DFT results

crystal; symmetry; functional; remark; mixing energy relative to Ba2Mg2As2O and Ba2Mg2P2O in the I4/mmm structure [meV/atom]
Ba4Mg4AsP3O2; Amm2; M06-SX; doubtful: it includes the strain energy of another functional's geometry; 1.757